Calculations on CaIr3RhSr (#166) with LAK yield a density of states within about 0.4 eV of the Fermi energy of 0.858 states/eV per atom.

Calculations on IrO4Ru (#31) with LDA yield a density of states within about 0.4 eV of the Fermi energy of 0.550 states/eV per atom, a GH of 100.1 GPa, a modulus of elasticity (Hill average) of 272.1 GPa, a Poisson's ratio (Hill) of 0.359, a longitudinal sound velocity vl (polycrystalline) of 6.854 km s⁻¹ and a transverse sound velocity vt of the polycrystalline aggregate of 3.211 km s⁻¹.

With vdW-DF3-opt2, we obtain for C4GeS2SiTi8 (#44) (at 16 GPa) a density of states within about 0.4 eV of the Fermi energy of 0.328 states/eV per atom.

With vdW-DF-C09, we obtain for Al2InP5Sb2 (#20) a density of states within about 0.4 eV of the Fermi energy of 0.383 states/eV per atom.

With GGA-PBEsol, we obtain for La2Zn17 (#166) a density of states within about 0.4 eV of the Fermi energy of 0.269 states/eV per atom.

Calculations on MgNi2Te3 (P6322) (-0.8% biaxial strain in the (0001) plane) with HISS yield a density of states within about 0.4 eV of the Fermi energy of 0.389 states/eV per atom, a strain energy of 0.979 meV per atom and an average in-plane stress (tensile positive) of -0.927 GPa.

Calculations on Mg2ZrTaN4 (P2/m) with MGGAC yield a density of states within about 0.4 eV of the Fermi energy of 0.202 states/eV per atom.

Calculations on CoRuSi2Zr (#22) with r²SCAN yield a density of states within about 0.4 eV of the Fermi energy of 0.457 states/eV per atom.

Calculations on Al4GeMn4Si3 (#107) (FM ordering) with v2-sregTM yield a density of states within about 0.4 eV of the Fermi energy of 0.377 states/eV per atom, a spin polarisation of the electronic states near the Fermi level of -34.89 % and a largest local magnetic moment (spin contribution) of 1.730 Bohr magnetons.

With GGA-PBEsol, we obtain for D024 HfPd3 (P63/mmc) a density of states within about 0.4 eV of the Fermi energy of 0.152 states/eV per atom.

With LDA, we obtain for Mn3Nb2Pd (#194) a density of states within about 0.4 eV of the Fermi energy of 1.011 states/eV per atom.

With GGA-PBEsol, we obtain for BeSiSr (#62) a density of states within about 0.4 eV of the Fermi energy of 0.237 states/eV per atom.

With GGA-PBEsol, we obtain for Al2Ba3GeSi (#12) a density of states within about 0.4 eV of the Fermi energy of 0.526 states/eV per atom and a ΔE relative to the Imm2 configuration of -0.269 meV per atom.

Calculations on Ba2O7Ru2 (#227) (at the lattice parameters of Ca2Ru2O7) with GGA-PBEsol yield a density of states within about 0.4 eV of the Fermi energy of 0.644 states/eV per atom.

With LDA, we obtain for BaO8V5 (#83) (at the lattice parameters of BaNb5O8) a density of states within about 0.4 eV of the Fermi energy of 0.377 states/eV per atom.

Calculations on Fe2RuNi2Cu (C2) (spins up-up-down) with BEEF-vdW yield a density of states within about 0.4 eV of the Fermi energy of 1.134 states/eV per atom, a spin polarisation of the electronic states near the Fermi level of -1.91 %, a largest local magnetic moment (spin contribution) of 2.397 Bohr magnetons and an energy difference E − E(ferromagnetic start) of 54.77 meV per Fe atom.

Calculations on MoNb2ReSe8 (#156) (-3% equibiaxial strain in (0001), other strain components zero) with r2SCAN+rVV10 yield a density of states within about 0.4 eV of the Fermi energy of 0.546 states/eV per atom, a strain energy of 26.36 meV per atom and an average in-plane stress (tensile positive) of -6.402 GPa.

With HSE06, we obtain for Co6Hf4Mg3Zn (#6) a density of states within about 0.4 eV of the Fermi energy of 0.565 states/eV per atom.

With HSE06, we obtain for Al7Hg2Y3 (#166) a density of states within about 0.4 eV of the Fermi energy of 0.281 states/eV per atom.

With AM05, we obtain for Ge2LaMnPd (#119) (UUD spin structure) a density of states within about 0.4 eV of the Fermi energy of 0.565 states/eV per atom, a spin polarisation of the electronic states near the Fermi level of -1.65 % and a largest local magnetic moment (spin contribution) of 3.429 Bohr magnetons.

With GGA-PBEsol, we obtain for Mn4P3 (C2/m) (on the lattice of Mn4As3) a density of states within about 0.4 eV of the Fermi energy of 0.896 states/eV per atom, a spin polarisation of the electronic states near the Fermi level of -8.16 % and a largest local magnetic moment (spin contribution) of 2.705 Bohr magnetons.

With GGA-PBEsol, we obtain for Ag3FeNi12 (#123) a density of states within about 0.4 eV of the Fermi energy of 1.326 states/eV per atom, a spin polarisation of the electronic states near the Fermi level of -49.52 %, a GH of 84.50 GPa, a modulus of elasticity (Hill average) of 222.1 GPa, an elastic stiffness coefficient c11 of 267.7 GPa and an elastic stiffness coefficient c12 of 167.2 GPa.

With rMS-RPBEl, we obtain for Ba2Nb5O9 (#123) a density of states within about 0.4 eV of the Fermi energy of 0.186 states/eV per atom.

Calculations on BiMn2Pd12Sb (#139) ((101)-layered antiferromagnetic order) with revTPSS yield a density of states within about 0.4 eV of the Fermi energy of 0.707 states/eV per atom and a largest local magnetic moment (spin contribution) of 4.009 Bohr magnetons.

Calculations on CrPt (#123) (uniaxial strain ε = -3% along [001]) with r²SCAN yield a density of states within about 0.4 eV of the Fermi energy of 1.156 states/eV per atom, a largest local magnetic moment (spin contribution) of 3.140 Bohr magnetons, a strain energy of 9.016 meV per atom and a uniaxial stress (tension positive) of -5.970 GPa. In experiments on unstrained CrPt (CuAu (L1_0) type, P4/mmm), the ordered moment is 2.24 μB (for Cr, 298 K, neutron diffraction).

With r²SCAN, we obtain for C7Nb2Ta3V2 (#160) (uniaxial strain ε = +0.8% along [0001]) a density of states within about 0.4 eV of the Fermi energy of 0.390 states/eV per atom, a strain energy of 0.953 meV per atom and a uniaxial stress (tension positive) of 3.697 GPa.

With LAK, we obtain for orthorhombic GeTe (at 1 GPa) a density of states within about 0.4 eV of the Fermi energy of 0.171 states/eV per atom.

Calculations on Li6LuSe8 (#225) with r²SCAN yield a density of states within about 0.4 eV of the Fermi energy of 0.945 states/eV per atom.

Calculations on GeSi10C3 (R3m) with LDA yield a density of states within about 0.4 eV of the Fermi energy of 0.145 states/eV per atom.

Calculations on Pd2CuSb (Immm) with r²SCAN yield a density of states within about 0.4 eV of the Fermi energy of 0.424 states/eV per atom.

Calculations on Al6NiPtTi4 (#44) (+0.5% biaxial strain parallel to (001)) with vdW-DF-cx yield a density of states within about 0.4 eV of the Fermi energy of 0.713 states/eV per atom.

Calculations on Sc2HfNiCu2Al3 (Ima2) with GGA-PBEsol yield a density of states within about 0.4 eV of the Fermi energy of 0.526 states/eV per atom and a ΔE relative to the Amm2 configuration of -3.485 meV per atom.